When GeSi₃O₈ (C2/m) is calculated with HSE06@PBE, the computed smallest direct gap is 5.543 eV.

When Cd₂Sn₂S₃Te (P3m1) is calculated with PET-OMat-S (machine-learned potential), the volume is 31 Å³/atom.

When InCu7O4 (P2/m) is calculated with MACE-MPA-0 (machine-learned potential), the volume is 14 Å³/atom.

When LaCoIn₃Ga (Cmcm) is calculated with PBE, the largest spin moment on one atom is 0.000 μB.